DFT results

Q: What does r2SCAN give for La2InRhO6 (P21/c)?
A: The minimum Rh–O interatomic distance is 2.06 Å, the minimum In–O interatomic distance is 2.14 Å and the minimum La–O interatomic distance is 2.39 Å.